Computed values

crystal  symmetry  system  functional  minimum optical phonon frequency ω_min at the Γ point (imaginary modes negative) [cm⁻¹]
InGaTe₃  P2₁/m  -  LDA  28.03
AuIrO₂  P6₃/mmc  -  MACE-MPA-0 (machine-learned potential)  37.35
TlGaSSe  P63mc  +3.6% biaxial strain in the (0001) plane  rVV10  16.67
Ga2Al2P3Sb  C2  on the lattice of Ga2Al2As3Sb  PBEsol  93.44